Simulation summary

r²SCAN predicts that Ti₃Nb₂CN₄ [C2/m] has a lattice constant a of 10.20 Å, a lattice constant b of 3.050 Å, a lattice constant c of 7.505 Å and a β of the conventional cell of 119.6 °.
r²SCAN+rVV10 gives ReO₂F₃ (rhenium dioxide trifluoride) [P2₁/c] a lattice constant a of 5.363 Å, a lattice constant b of 4.815 Å and a lattice constant c of 12.34 Å.